Simulation summary

Q: What does optB88-vdW give for neutral antisite Ta on the Mo sublattice in a sheet of MoS4Ta (36-atom host supercell)?
A: The density of states within about 0.4 eV of the Fermi level is 0.464 states/eV per atom.

Q: What does r²SCAN+rVV10 give for Ir-site Hf in IrO2 (P42/mnm, no. 136) (substitution level 1/8)?
A: The density of states within about 0.4 eV of the Fermi level is 0.446 states/eV per atom.

Q: What does PW91 give for neutral interstitial N in face-centered cubic Pd (27-atom host supercell) (remark: doubtful)?
A: The density of states within about 0.4 eV of the Fermi level is 1.324 states/eV per atom.

Task: estimate the PBE result for Ta-site Nb in BaS3Ta (P63/mmc, no. 194) (Nb doping level: 25%) (remark: doubtful).
Answer: density of states within about 0.4 eV of the Fermi level 0.278 states/eV per atom

Q: What does PBE give for Co3NiSi8 (Fmmm, no. 69)?
A: The density of states within about 0.4 eV of the Fermi level is 0.272 states/eV per atom.

Q: What does PBE give for P-site As (next to 6 Mn and 3 Ni) in MnNiP (P-62m, no. 189) (substitution level 1/9)?
A: The density of states within about 0.4 eV of the Fermi level is 0.657 states/eV per atom, the spin polarisation near the Fermi level is -43.51 %, the net spin moment of the cell is 21.32 μB and the largest spin moment on one atom is 2.396 μB.

Q: What does r2SCAN give for HgPb2S4Sn (P2/m, no. 10)?
A: The density of states within about 0.4 eV of the Fermi level is 0.138 states/eV per atom and the highest zone-centre vibration of the computed cell is 238.6 cm⁻¹.

Task: estimate the PBEsol result for W substituting for Zr in rock-salt ZrC (Fm-3m) (1 in 16).
Answer: density of states within about 0.4 eV of the Fermi level 0.205 states/eV per atom

Task: estimate the PBEsol result for P substituting for N in Ti2CN (R-3m) (1 in 7).
Answer: density of states within about 0.4 eV of the Fermi level 0.322 states/eV per atom

Q: What does LDA give for AlTi (Pmmm, no. 47)?
A: The density of states within about 0.4 eV of the Fermi level is 1.022 states/eV per atom.

Task: estimate the PBE result for AsGa4In2N5 (Cm, no. 8).
Answer: density of states within about 0.4 eV of the Fermi level 0.058 states/eV per atom and energy of mixing from InGa2N3 and InGa2As3 in the Cmc21 structure 141.1 meV/atom

Task: estimate the r²SCAN+rVV10 result for Pd-site Mo in PdTe2 (P-3m1, no. 164) (25% Mo doping, -1% biaxial strain in the (0001) plane).
Answer: density of states within about 0.4 eV of the Fermi level 0.546 states/eV per atom